## CdAs₂O₆ (P3̄1m), +2.25% uniaxial strain along [0001]
DFT-PBEsol results
average transverse strain: -0.345 %

## wurtzite AlN, +1.2% uniaxial strain along [1-100]
DFT-PBEsol results
average transverse strain: -0.303 %

## B₂AsSb (R3m), +0.75% uniaxial strain along [0001]
DFT-PBEsol results
average transverse strain: -0.091 %

## ScAlN2 (P4/mmm), +1.2% uniaxial strain along [110]
DFT-PBEsol results
average transverse strain: -0.277 %

## Al₂GaScN₄ (P4mm), +1% uniaxial strain along [001]
DFT-PBEsol results
average transverse strain: -0.289 %

## Al2AsSb (P-4m2), -1.2% uniaxial strain along [001]
DFT-PBEsol results
average transverse strain: 0.408 %

## B₂NP (P4̄m2), +3% uniaxial strain along [001]
DFT (r2SCAN) results
average transverse strain: -0.533 %

## AgAlS2 (P3m1), -0.75% uniaxial strain along [0001]
DFT-PBEsol results
average transverse strain: 0.241 %

## Y₂C (R3̄m), +3% uniaxial strain along [0001]
DFT-PBEsol results
average transverse strain: -0.291 %

## T2-Al₂MgC₂, +1% uniaxial strain along [11-20]
DFT-PBEsol results
average transverse strain: -0.246 %

## ScCuS2 (P3m1), +1.6% uniaxial strain along [0001]
DFT-PBEsol results
average transverse strain: -0.426 %

## zinc-blende ZnS (F-43m), -1% uniaxial strain along [110]
DFT-PBEsol results
remark: doubtful
average transverse strain: 0.332 %